Calculated properties

Measurements on MgSeO3·6H2O (R3) find a density of 2.09 g/cm³ (hexagonal, 298 K). We ran r2SCAN+rVV10 on MgSeO3·6H2O in R3 and found that its modulus of rigidity is 12.6 GPa, its elastic modulus is 33.8 GPa, its Poisson coefficient is 0.34, its volumetric mass density is 2.18 g cm⁻³, its bulk modulus B is 29.6 GPa and its universal elastic anisotropy index is 1.3.
We ran r2SCAN+rVV10 on monoclinic Cl$_{6}$CsNb in C2/c and found that its modulus of rigidity is 8.5 GPa, its elastic modulus is 21.4 GPa, its Poisson coefficient is 0.26, its volumetric mass density is 3.24 g cm⁻³, its bulk modulus B is 14.8 GPa and its universal elastic anisotropy index is 0.31.